We ran LAK on trigonal Ba₄B₂O₆BrCl (space group P3m1) (remark: doubtful: it includes the strain energy of another functional's geometry) and found that its formation energy from the elements is -3.1 eV atom⁻¹.